Formula  Space group  Method  Energy of formation [eV/atom]
orthorhombic RuY₃Ge₂  Pnma  r2SCAN meta-GGA  -0.81
orthorhombic PdY₃O  Cmcm  r2SCAN meta-GGA  -1.61
rhombohedral In₃Ag₃Mg  R3m  r2SCAN meta-GGA  -0.07
orthorhombic NiScGe  Pnma  r2SCAN meta-GGA  -0.85
tetragonal AuRe₂Hf₃  P4/mmm  r2SCAN meta-GGA  -0.48
monoclinic Er₂GeO₅  P2₁/c  r2SCAN meta-GGA  -3.23
rhombohedral In₃Te₂  R-3m  r2SCAN meta-GGA  -0.24
monoclinic scandium oxide fluoride  -  r2SCAN0  -4.19